| Compound | Case | Method | Remark | Effective activation Gibbs energy at 25 °C (maximum rise above the lowest preceding minimum, reactants included) [kJ mol⁻¹] | log10 k (Eyring, per bond, k in s⁻¹, 25 °C, 1 M etchant) |
|---|---|---|---|---|---|
| wet-etch step hydrolysing the Ge-H bond of GeH(SiH3)2-H (SiGe cluster model) with water and assisting H3PO4 | 3 additional explicit water molecules, 1 M etchant, direct pathway without adduct formation | LC-ωPBE-D3(BJ)/SMD//B3LYP-D4 | this method missed its lab check; ωB97M-V's barriers for Ge and SiGe are far above those from measured etch rates | 151.8 | -13.8 |